Computed values

An In atom (with a share of the trapped electrons; neighbours O at 2.10, 2.18, 2.23 and 2.26 Å; nearest metal In at 2.79 Å; 2.48 Å from the defect) at interstitial H (charge -1; as a hydroxyl; nearest metals In at 2.5 Å, Zn at 2.7 Å, Zn at 2.7 Å, Zn at 2.7 Å and Zn at 2.7 Å) in non-crystalline In–Ga–Zn oxide with [In]:[Ga]:[Zn] = 1:1:4 was studied in HSE06 ΔSCF on r2SCAN geometries (remark: not checked against measurements; a learned potential made the glass; metals trap two of the electrons, and in HSE06 such forms are almost never as stable as charge +1; includes a lasting rearrangement of the glass; without the cell's charged background, about 0.2 eV higher per unit of positive charge), where its core-level In 3d binding-energy shift (relative to its element's mean in the defect-free film) equals -0.35 eV.
Within r2SCAN-D4/SMD//B3LYP-D4, Si–F bond scission by OH⁻(aq) in the Si(SiH3)3–F cluster representing a halogen-etched Si surface (associative pathway, 4 additional explicit waters, etchant concentration 1 mol/L) (remark: this method missed its lab check) is found to have a Gibbs energy barrier at 25 °C (largest rise from the reactants or any minimum reached first) of 19.7 kJ/mol and a log10 of the Eyring rate per bond in s⁻¹ (25 °C, 1 mol/L of etchant) of 9.3.
an anatase TiO2 supercell of 8 formula units with 1 Ga substituting for Ti and 1 Cl for O (energetically preferred among sampled configurations, mechanically free, P1 structure, axes a ≤ b of the anatase parent cell) was studied in PBEsol on r2SCAN+rVV10 geometries (remark: not checked against measurements), where its mean Born effective charge of Ga along a equals 3.87 e, its mean Born effective charge of Ga along b equals 3.01 e, its mean Born effective charge of Ga along c equals 3.82 e, its mean Born effective charge of Ti along a equals 6.04 e, its mean Born effective charge of Ti along b equals 5.01 e and its mean Born effective charge of Ti along c equals 5.31 e.
A Ga atom (with a share of the trapped electrons; neighbours O at 1.84, 1.96 and 2.03 Å; nearest metal Zn at 2.53 Å; 1.61 Å from the defect) at an O vacancy (charge 0; the missing O was bonded to 1 In, 1 Ga and 1 Zn; nearest metals Zn at 1.5 Å, Ga at 1.6 Å, In at 2.5 Å, Ga at 3.1 Å and Ga at 3.1 Å) in non-crystalline In–Ga–Zn oxide with [In]:[Ga]:[Zn] = 1:3:2 was studied in HSE06 ΔSCF on r2SCAN geometries (remark: not checked against measurements; a learned potential made the glass), where its core-level Ga 2p binding-energy shift (relative to its element's mean in the defect-free film) equals -0.48 eV.
A Sn-for-As substitution in gallium(III) arsenide (-1 charge state, 1 × 10²⁰ defects per cm³, excluding phonon scattering by free carriers) was studied in HSE06 (partly with r2SCAN force constants) + T-matrix and Boltzmann transport (remark: the same calculation in r2SCAN missed its lab check on dopants that give free carriers), where its lattice thermal conductivity at 300 K (with only the defect's mass change) equals 40.8 W/(m K).
An O atom (neighbours Zn at 1.83 Å (which has 4 O), Zn at 1.91 Å (4 O), Zn at 1.92 Å (4 O)) in amorphous In-Ga-Zn oxide (In:Ga:Zn = 1:1:2) (defect-free, quenched sample 1, 1 eV broadening, energy scale calibrated to ZnO's measured peak) was studied in LAK with a full core hole on r2SCAN geometries (remark: such values missed their lab check; a learned potential made the glass), where its onset of the O K-edge absorption (where the cross-section reaches 0.25 Mb) equals 531.36 eV, its centroid of the O K-edge absorption (over 528 to 548 eV) equals 538.51 eV, its peak energy of the O K-edge absorption (1st of 4 peaks) equals 533.4 eV, its peak energy of the O K-edge absorption (2nd of 4 peaks) equals 535.9 eV, its peak energy of the O K-edge absorption (3rd of 4 peaks) equals 537.7 eV and its peak energy of the O K-edge absorption (4th of 4 peaks) equals 547.1 eV.
gaseous YF (name: yttrium monofluoride) was studied in PBE0-D3(BJ)//ωB97X-D3(BJ) (remark: not checked against measurements), where its vertical ionization energy equals 6.51 eV and its vertical electron affinity equals 0.46 eV.
Within r2SCAN, the fcc Rh(111) / 3 atomic planes of Ta-terminated rock-salt TaN(111) / fcc Rh(111) junction (listed from the bottom up, matched at 4:3:4 surface cells, strained by up to 0.1%, each crystal's close-packed rows turned from the last one's by 30° then 30°, the two leads twinned) (remark: an idealized interface) is found to have an interlayer spacing (between the TaN and the upper Rh) of 2.16 Å, a shortest N-Rh distance (between the TaN and the upper Rh) of 3.52 Å and a shortest Ta-Rh distance (between the TaN and the upper Rh) of 2.41 Å.